First-principles data

Task: estimate the rev-vdW-DF2 result for the barite-type KBF₄ (100) surface (8.6 Å film).
Answer: ionization potential 8.50 eV

Q: What does r²SCAN+rVV10 give for the neutral In vacancy in a sheet of NbInO₃ (30-atom cell) (remark: doubtful)?
A: The ionization potential is 5.91 eV.